DFT results

Within vdW-DF, the (001) surface of CaGeO3 perovskite in Pnma (7.9 Å film) is found to have a calculated energy gap of 1.62 eV.
The neutral O vacancy (VO) (site 1 of 2) in OZr₂ in P3̄1m (supercell of 27 atoms) was studied in HSEsol (remark: doubtful: the average over energy may be far from the value at the Fermi level itself, and can even change the other way), where its density of states N(E) averaged over approximately E_F ± 0.4 eV equals 0.336 states/eV per atom.
The neutral Zn vacancy (VZn) in MoZn₄Zr in F4̄3m (supercell of 24 atoms) was studied in HSE06, where its density of states N(E) averaged over approximately E_F ± 0.4 eV equals 0.432 states/eV per atom.
Within PBEsol, ordered Mg₀.₅Zn₀.₅SiP₂ in I4̄ is found to have a cell parameter a of 5.510 Å, a lattice constant c of 10.41 Å, a density of 2.835 g/cm³, an average nearest-neighbour interatomic distance of 2.298 Å and a mean bond length at the Si site for 4-fold coordination of 2.255 Å.
Within GW (G0W0@PBEsol), Hg substituting for Cd in Ag2CdO4 in C2/c (1 in 4) is found to have a calculated largest energy gap near the Fermi level of 1.648 eV and a calculated E_LUMO − E_HOMO of 1.648 eV.
A neutral native Se interstitial (Seᵢ) in Hf₂S₄Se₂Sn in Cm (supercell of 27 atoms) was studied in TASK, where its calculated largest energy gap near the Fermi level equals 1.158 eV and its calculated E_LUMO − E_HOMO equals 1.158 eV.
A neutral Al-on-Zr antisite defect (AlZr) in AlPd₉Zr₂ in P4/mmm (supercell of 24 atoms) was studied in PBEsol, where its density of states N(E) averaged over approximately E_F ± 0.4 eV equals 0.499 states/eV per atom.
Within HSE06, a neutral Ti-on-Sn antisite in Ti6PdSn in Pm-3 (32-atom cell) is found to have a density of states N(E) averaged over approximately E_F ± 0.4 eV of 0.907 states/eV per atom.